Computed values

## N vacancy in a TiN(001)-electrode stack of amorphous SiO2 holding 1.7 more O per nm², at interface 1 in the electrode's terminating plane, bound to 5 Ti, defect density 8.6×10¹³ per cm²
DFT (r2SCAN) results
remark: one site in one model
shortest distance across the vacancy, Ti-Ti: 3.07 Å